Calculated properties

Ca2P [I4/mmm] / r2SCAN+rVV10 / product of resistivity and electron mean free path along the least favourable axis: 567 ×10⁻¹⁶ Ω m²
SnAg3Y2Se6 [C2/m] / DFT (r2SCAN) / product of resistivity and electron mean free path along the least favourable axis: 107 ×10⁻¹⁶ Ω m²
AgCoTe2 [R-3m] / r2SCAN+rVV10 / product of resistivity and electron mean free path along the least favourable axis: 48.2 ×10⁻¹⁶ Ω m²
ScGa5Al [P4/mmm] / DFT (r2SCAN) / product of resistivity and electron mean free path along the least favourable axis: 11.1 ×10⁻¹⁶ Ω m²